- 0.25 ML O(hcp)/Ru(0001)-(2×2), surface Ru atom (bonded to 9 Ru, and to F of the adsorbate; 1.2 Å below the adsorbate-free surface's top heavy atom; one of 2 alike) beside intact adsorbed TiF4, 0.99 nm⁻² coverage: PBEsol ΔSCF on r2SCAN+rVV10 geometries (remark: its lab check passed, but had no case like this; a bond of the surface opens) Ru 3d5/2 core-level binding energy (CLBE, Fermi-level reference, aligned to one measured peak) 279.82 eV, Ru 3d5/2 chemical shift referenced to the substrate's own Ru 3d5/2 line -0.18 eV
- Ge(100)-(2×1):Cl with Cl–Ge–Ge–Cl dimers, Ru atom (in O4Ru; bonded to 4 O) of reacted RuO4 (inserted into a surface bond), 0.78 nm⁻² coverage: PBEsol ΔSCF on r2SCAN+rVV10 geometries (remark: its lab check passed, but had no case like this; its calibration, in a metal, may not carry over; other products may be lower; less sure, as electrons probably drifted into a level that the hole pulls down; less sure for a transition metal in a compound) BE(Ru 3d5/2) relative to E_vac of the surface prior to adsorption (single-line experimental calibration) 287.84 eV
- bare AlN (101̄0) substrate, Ru atom (bonded to 9 C, and to Al of the surface) of intact adsorbed Ru(EtCp)2, 0.59 nm⁻² coverage: PBEsol ΔSCF on r2SCAN+rVV10 geometries (remark: its lab check passed, but had no case like this; partly dissociated, with a bond stretched by over 18%; its calibration, in a metal, may not carry over; less sure for a transition metal in a compound) BE(Ru 3d5/2) relative to E_vac of the surface prior to adsorption (single-line experimental calibration) 284.96 eV